Simulation summary

P3Sc5 (P63/mcm, #193)
functional: r²SCAN
compression modulus: 105 GPa

Hf2PdSb3 (P-4m2, #115)
functional: r²SCAN
5d-projected electron count per Hf site in the occupied bands: 3.1
occupied Hf 5d band center relative to the Fermi level: -2.39 eV
4d-projected electron count per Pd site in the occupied bands: 9.3
occupied Pd 4d band center relative to the Fermi level: -3.28 eV
5s-projected electron count per Sb site in the occupied bands: 1.6
occupied Sb 5s band center relative to the Fermi level: -9.45 eV

C13H11CdCl2NO5 (P21)
functional: r2SCAN+rVV10
zz component of the N electric-field-gradient tensor in its principal axis system: 1.82 ×10²¹ V/m²
EFG asymmetry parameter η at the N site: 0.64
magnitude of e²qQ/h at the N site: 0.900 MHz
highest NQR transition frequency for N: 0.819 MHz
zz component of the Cd electric-field-gradient tensor in its principal axis system: -2.68 ×10²¹ V/m²
EFG asymmetry parameter η at the Cd site: 0.44

TiVCAs (P-3m1)
functional: r²SCAN
lightness (L*): 76
color coordinate a*: 3
CIELAB yellow-blue coordinate b*: 9
C*ab: 9

Ga3La4Ni (Pmm2, #25)
functional: r²SCAN
E_f: -0.56 eV/atom

NbCoGa (P-62m)
functional: r²SCAN
4p-projected electron count per Ga site in the occupied bands: 2.4
occupied Ga 4p band center relative to the Fermi level: -3.53 eV

InPd3Sb4Sr2 (P-4m2, #115)
functional: r2SCAN+rVV10
4d-projected electron count per Pd site in the occupied bands: 9.5
occupied Pd 4d band center relative to the Fermi level: -3.24 eV
5s-projected electron count per In site in the occupied bands: 1.1
occupied In 5s band center relative to the Fermi level: -6.70 eV
5p-projected electron count per In site in the occupied bands: 2.1
5s-projected electron count per Sb site in the occupied bands: 1.6

Ag4Au5Zn (P4/mmm)
functional: r²SCAN
calculated electronic band gap Eg with SOC included: 0.00 eV

BiRh2Sb (P21/c, #14), 121Sb Mössbauer resonance
functional: r²SCAN
isomeric shift of Sb referred to InSb: 1.28 mm/s
eQV_zz(Sb): -3.52 mm/s
zz component of the Sb electric-field-gradient tensor in its principal axis system: 8.04 ×10²¹ V/m²
EFG asymmetry parameter η at the Sb site: 0.66

GaIrMnNb (F-43m, #216)
functional: r²SCAN
450 nm reflectance: 45 %
550 nm reflectance: 52 %
633 nm reflectance: 48 %
650 nm reflectance: 48 %

La8As3NS3 (R-3m)
functional: r2SCAN+rVV10
number of interstitial electrons per formula unit: 0.13

Rb2S4SrTh (P2/m, #10)
functional: r2SCAN+rVV10 shifted to the HSE06 gap
direct optical absorption onset E_onset at 1 μm⁻¹: 3.80 eV
calculated optical absorption onset relative to Eg: 0.60 eV
direct optical absorption onset E_onset at 10 μm⁻¹: 4.11 eV
linear absorption coefficient (direct transitions, 589 nm): 0.00 per μm
maximum theoretical PV efficiency for a 0.5-micrometer-thick absorber (direct absorption only): 0.9 %